DFT results

Q: What does r2SCAN give for the (331) surface of cubic platinum aluminum silicide (PtAlSi) (space group #216)?
A: The γ_surf is 1.5 J/m^2.

Q: What does r2SCAN give for RhPt6Ge (space group Cmcm)?
A: The theoretical density is 17.98 g/cm3, the energy relative to the most stable decomposition products is 36 meV atom⁻¹, the cohesive energy is 5.58 eV/atom and the DOS(EF) is 1.15 per eV per atom.

Q: What does r2SCAN give for CrSi2-type HfSn2?
A: The magnetic moment is 0.0 μ_B/atom.

Q: What does r2SCAN give for orthorhombic calcium lutetium germanide (Ca5Lu4Ge10) (space group #65)?
A: The volume per atom is 23 Å^3/atom.

Q: What does r2SCAN give for rhombohedral Ba16Hf15O48Te (space group #160)?
A: The E_f is -3.5 eV/atom.

Q: What does r2SCAN give for hexagonal titanium vanadium carbide (TiVC2) (space group #194)?
A: The theoretical density is 5.37 g/cm3, the energy relative to the most stable decomposition products is 85 meV atom⁻¹, the cohesive energy is 6.85 eV/atom and the DOS(EF) is 0.48 per eV per atom.

Q: What does HSE06 give for monoclinic As2InO6 (space group #14)?
A: The volume per atom is 15 Å^3/atom.

Q: What does r2SCAN give for rhombohedral Cd2SeTe (space group #160)?
A: The compression modulus is 45 GPa.